First-principles data

Within r²SCAN, polar orthorhombic (Pca21) ZrO2 with Al on 6.25% of the cation sites and Cl on 3.12% of the anion sites (stress-free, one quasi-random Zr30Al2O62Cl2 cell, single domain, axis 1 the long one and 3 along the polarization as counted from fluorite) (remark: not checked against measurements) is found to have a stiffness tensor element c11 of 252 GPa, a stiffness tensor element c22 of 360 GPa, a stiffness tensor element c33 of 362 GPa, a stiffness tensor element c23 of 119 GPa, a stiffness tensor element c13 of 64 GPa and a stiffness tensor element c12 of 98 GPa.
Al,Ti-codoped polar orthorhombic (Pca2_1) Hf0.5Zr0.5O2 with Al on 6.25% and Ti on 3.12% of the cation sites and compensating vacancies on 1.56% of the O sites (fully relaxed, one Zr15Hf14Al2TiO63 special quasirandom structure (SQS), single-domain, x_1 along the long axis and x_3 along P, with P referenced to fluorite) was studied in r²SCAN (remark: not checked against measurements), where its stiffness tensor element c11 equals 281 GPa, its stiffness tensor element c22 equals 387 GPa, its stiffness tensor element c33 equals 390 GPa, its stiffness tensor element c23 equals 131 GPa, its stiffness tensor element c13 equals 83 GPa and its stiffness tensor element c12 equals 116 GPa.
polar Pca2₁ HfO2 with cation-site La and anion-site H fractions of 3.12% and 1.56% respectively (fully relaxed, one Hf31LaO63H special quasirandom structure (SQS), single-domain, x_1 along the long axis and x_3 along P, with P referenced to fluorite) was studied in r²SCAN (remark: not checked against measurements), where its stiffness tensor element c11 equals 369 GPa, its stiffness tensor element c22 equals 403 GPa, its stiffness tensor element c33 equals 395 GPa, its stiffness tensor element c23 equals 131 GPa, its stiffness tensor element c13 equals 107 GPa and its stiffness tensor element c12 equals 143 GPa.
Within r²SCAN+rVV10, vacancy-compensated Ga-doped Pca2₁ Hf0.75Zr0.25O2, Ga on 12.5% of cation sites and vacancies on 3.12% of O sites (fully relaxed, one Hf21Zr7Ga4O62 special quasirandom structure (SQS), single-domain, x_1 along the long axis and x_3 along P, with P referenced to fluorite) (remark: not checked against measurements) is found to have a stiffness tensor element c11 of 319 GPa, a stiffness tensor element c22 of 370 GPa, a stiffness tensor element c33 of 374 GPa, a stiffness tensor element c23 of 127 GPa, a stiffness tensor element c13 of 94 GPa and a stiffness tensor element c12 of 123 GPa.
Within HSE06, polar o-ZrO2 co-doped on the cation sublattice with Mg (6.25%) and Nb (12.5%) (fully relaxed, one Zr26Nb4Mg2O64 special quasirandom structure (SQS), single-domain, x_1 along the long axis and x_3 along P, with P referenced to fluorite) (remark: not checked against measurements) is found to have a stiffness tensor element c11 of 276 GPa, a stiffness tensor element c22 of 377 GPa, a stiffness tensor element c33 of 376 GPa, a stiffness tensor element c23 of 118 GPa, a stiffness tensor element c13 of 68 GPa and a stiffness tensor element c12 of 102 GPa.
Within r²SCAN, Pca21 Al:ZrO2 (6.25% Al on the cation sublattice, 1.56% compensating V_O on the O sublattice, dopants filling adjacent (001) cation planes in sequence) (at zero stress, Zr30Al2O63 supercell without domain walls, tensor axes: 1 long axis, 3 along P (P = 0 in fluorite)) (remark: not checked against measurements) is found to have a stiffness tensor element c11 of 286 GPa, a stiffness tensor element c22 of 376 GPa, a stiffness tensor element c33 of 369 GPa, a stiffness tensor element c23 of 123 GPa, a stiffness tensor element c13 of 78 GPa and a stiffness tensor element c12 of 113 GPa.
Within r²SCAN, polar orthorhombic ZrO2 with Sn substituting for 6.25% of the cations (ε_biax = -2%, (001) film, one Zr30Sn2O64 SQS, monodomain, axes: 1 long, 3 along P (P = 0 in fluorite)) (remark: not checked against measurements) is found to have a stiffness tensor element c11 of 414 GPa, a stiffness tensor element c22 of 391 GPa, a stiffness tensor element c33 of 403 GPa, a stiffness tensor element c23 of 143 GPa, a stiffness tensor element c13 of 121 GPa and a stiffness tensor element c12 of 180 GPa.
Within r²SCAN, wurtzite AlN with 4.17% Ga and 4.17% Gd on the cation sublattice (fully relaxed, single Al44Ga2Gd2N48 SQS, single domain) (remark: not checked against measurements) is found to have a stiffness tensor element c11 of 374 GPa, a stiffness tensor element c12 of 137 GPa, a stiffness tensor element c13 of 109 GPa, a stiffness tensor element c33 of 360 GPa and a stiffness tensor element c44 of 112 GPa.